DFT results

CsTlCdTiO₄ [I4̄] | HSE06 | unit-cell edge length a: 6.086 Å | cell length c: 8.360 Å | ρ: 6.023 g/cm3 | mean nearest-neighbour (NN) spacing: 2.145 Å | avg. distance from Cs to its 4 NNs: 3.055 Å | avg. distance from Tl to its 4 NNs: 2.817 Å
LaPdZn [P31m] | r2SCAN | unit-cell edge length a: 7.477 Å | cell length c: 4.050 Å
La2PtGe3 [Pmm2], Sr substituting for La (next to 8 Ge and 4 Pt), 1 in 8 | SevenNet-0 (machine-learned potential) | substitution energy E_sub: 0.7 eV
Hf₅TiC₃N₃ [P3m1] | BEEF-vdW | electronic density of states near the Fermi level (within about 0.4 eV): 0.255 states/eV per atom
Cu2HgSnTe4 [I-42m], Mo substituting for Cu, 1 in 8 | vdW-DF-C09 (remark: doubtful: it includes the strain energy of another functional's geometry) | substitution energy E_sub: 2.2 eV
La₆GaSb₂, slab cut parallel to the (101̄0) plane, about 15 Å thick (on the ordered crystal's own axes) | r2SCAN | E_vac − E_F: 3.0 eV
LaPdGa5 [P4/mmm], neutral Pd vacancy, 28-atom cell | HSE06 | electronic density of states near the Fermi level (within about 0.4 eV): 0.364 states/eV per atom
AgBO2 [C2/c] | HSE03 | calculated minimum direct energy gap: 2.979 eV
Ca₄Sn₂N, slab cut parallel to the (001) plane, about 7 Å thick (on the ordered crystal's own axes) | PBEsol | unit-cell edge length a: 4.831 Å | mean nearest-neighbour (NN) spacing: 2.604 Å | thickness t measured between outermost atomic centres: 4.669 Å
In₂AlPSb₂ [Cm], Al-site Si (next to 2 P and 2 Sb), 1 in 6 | LDA (remark: doubtful: it includes the strain energy of another functional's geometry) | substitution energy E_sub: 1.5 eV
Ti₄Nb₂CN₅(100) surface [C2/m], 13.6 Å film | r2SCAN | surface energy γ: 2.7 J/m^2
Ba₂SrCaS₄ [Cmmm] | PET-OMat-S (machine-learned potential) | speed of sound (shear waves, polycrystal): 2.769 km s⁻¹ | elastic-constant Debye temperature T_D: 294.3 K
HfGeN2O [Cc] | SG4 | conduction-band effective mass: 0.70 m_e
Nb₂WMo₆(110) surface [C2/m], 8.4 Å film | HSE06 | calculated bandgap energy: 0.0 eV
NbW4S8Se2 [Cm] | r2SCAN | electronic density of states near the Fermi level (within about 0.4 eV): 0.237 states/eV per atom
TaTiNb₁₆ [C2/m] | r2SCAN (remark: doubtful: it includes the strain energy of another functional's geometry) | enthalpy of mixing ΔH_mix from the I4/mmm end members TaNb₈ and TiNb₈: -1.053 meV/atom
Mg2CdZn5O8 [P3m1], neutral Zn vacancy (site 2 of 5), 64-atom cell | PBEsol (remark: doubtful: the moment doesn't fit the electron count, so bands are partly filled on this k-mesh) | net spin magnetic moment per cell: 1.459 μ_B | largest on-site spin moment: 0.349 μ_B
SrPtAl₃ [Fmm2] | r2SCAN+SOC | average volume per atom: 21 Å3/atom
TaNb₂VN₄ [P6̄m2], vanadium-site W, 1 in 4 | LDA | electronic density of states near the Fermi level (within about 0.4 eV): 0.133 states/eV per atom
sodium nickelate [Pmmn] | optB88-vdW | electronic density of states near the Fermi level (within about 0.2 eV): 0.265 states/eV per atom
K2AcBiSe4 [P2/m] | HSE06 | calculated width of the largest electronic gap close to E_F: 2.328 eV | calculated energy gap between occupied and unoccupied states: 2.328 eV
Cd₄Hg₂S₅Te [C222] | HSE06 | calculated width of the largest electronic gap close to E_F: 1.279 eV | calculated energy gap between occupied and unoccupied states: 1.279 eV
TiNbO4, (110) film, about 7 Å thick ({100} on the underlying tetragonal axes), with S for the outermost O | r2SCAN | E_vac − E_F: 5.7 eV
Pb7S2Se5 [C2/m], P substituting for S, 1 in 6 | r2SCAN+SOC (remark: doubtful: it includes the strain energy of another functional's geometry) | substitution energy E_sub: 1.8 eV